Simulation summary

* PbCaS2 in R-3m, No. 166: evGW@r2SCAN theoretical direct gap Eg,dir 2.849 eV